Computed values

| crystal | system | functional | remark | result |
|---|---|---|---|---|
| monoclinic hafnium(IV) oxide | Lu–Ti defect pair (Lu_Hf–Ti_Hf), most stable configuration of each charge state | HSEsol | the supercell may bias an open shell's anisotropy; not checked against measurements | slope of the formation energy with tensile biaxial strain in the (001) plane (charge 0) -6 meV/%; slope of the formation energy with tensile strain under uniaxial stress along [100] (charge 0) -21 meV/% |
| MgO (magnesium monoxide) | N–N defect pair (N_O–N_O), most stable configuration of each charge state | HSE | the supercell may bias an open shell's anisotropy; not checked against measurements | slope of the formation energy with tensile biaxial strain in the (001) plane (charge +3, Fermi level at the valence band top, minimum over orientations) -344 meV/%; slope of the formation energy with tensile biaxial strain in the (001) plane (charge +3, Fermi level at the valence band top, maximum over orientations) -300 meV/%; slope of the formation energy with tensile strain under uniaxial stress along [110] (charge +3, Fermi level at the valence band top, minimum over orientations) -200 meV/%; slope of the formation energy with tensile strain under uniaxial stress along [110] (charge +3, Fermi level at the valence band top, maximum over orientations) -129 meV/% |
| α-aluminum(III) oxide | Y–O defect pair (Y_Al–O_i), most stable configuration of each charge state | HSE | the supercell may bias an open shell's anisotropy; not checked against measurements | slope of the formation energy with tensile biaxial strain in the (001) plane (charge +2, Fermi level at the valence band top) -572 meV/%; slope of the formation energy with tensile strain under uniaxial stress along [100] (charge +2, Fermi level at the valence band top, minimum over orientations) -262 meV/%; slope of the formation energy with tensile strain under uniaxial stress along [100] (charge +2, Fermi level at the valence band top, maximum over orientations) -154 meV/% |